DFT results

In₅GaSb₃As₃ (Cm, #8) was studied in r2SCANh (remark: doubtful: it includes the strain energy of another functional's geometry), where its mixing energy relative to In₅GaAs₆ and In₅GaSb₆ in the Cm structure equals 17.92 meV atom⁻¹.